Computed values

W₂Ta₂GeSi₇ (space group Pm, no. 6), 2/2 superlattice
functional: GGA-PBE
remark: doubtful: it includes the strain energy of another functional's geometry
formation energy: -0.3 eV per atom

HgZnSTe (space group P3m1, no. 156)
functional: GGA-PBE
formation energy: -0.3 eV per atom

MoW₃ (space group P4₂/mmc, no. 131)
functional: MACE-MPA-0 (machine-learned potential)
formation energy: 0.1 eV per atom

SnPbP2 (space group P2/c), 2 + 2 superlattice
functional: GGA-PBE
formation energy: 0.0 eV per atom

YNbO4 (space group I-4m2)
functional: SevenNet-0 (machine-learned potential)
formation energy: -3.0 eV per atom

Co₃Mn (space group Pmm2, no. 25)
functional: PET-OMat-S (machine-learned potential)
formation energy: 0.0 eV per atom

MoVS2TeSe (space group P3m1), 1 + 1 superlattice
functional: PBE+D3(BJ)
formation energy: -0.7 eV per atom

PtSTe (space group P3m1)
functional: PBE+D3(BJ)
formation energy: -0.4 eV per atom

Pb₄C₂SiGe (space group Pm, no. 6), 1/1 superlattice
functional: optB88-vdW
remark: doubtful: it includes the strain energy of another functional's geometry
formation energy: 1.1 eV per atom

NiPdTe₂Se₂ (space group P2, no. 3), 2/2 superlattice
functional: r²SCAN
remark: doubtful: it includes the strain energy of another functional's geometry
formation energy: -0.3 eV per atom

Hf₄CN₃ (space group C2/m, no. 12)
functional: GGA-PBEsol
formation energy: -1.8 eV per atom

WMoGe₂Si₂ (space group Amm2, no. 38), 1/1 superlattice
functional: GGA-PBE
remark: doubtful: it includes the strain energy of another functional's geometry
formation energy: -0.2 eV per atom

PbSnSeTe (space group R3m)
functional: MACE-MPA-0 (machine-learned potential)
formation energy: -0.4 eV per atom

TaVNb2N4 (space group Pmm2), 2 + 2 superlattice
functional: PET-OMat-S (machine-learned potential)
formation energy: -1.1 eV per atom

HfSnCl8 (space group P-1), 2 + 2 superlattice
functional: PBE+D3(BJ)
formation energy: -1.5 eV per atom

vacancy-ordered double perovskite Cs2SnCl6 (space group Fm-3m)
functional: r²SCAN
formation energy: -1.8 eV per atom